According to r²SCAN, a (010) slab of CsHO₈P₂Zn₂ (Cmce) (outermost layer half a plane of CsH, subsurface O) has an outward displacement of the outermost Cs atoms relative to the slab centre of -0.38 angstrom and an outward displacement of the outermost H atoms relative to the slab centre of -0.80 angstrom.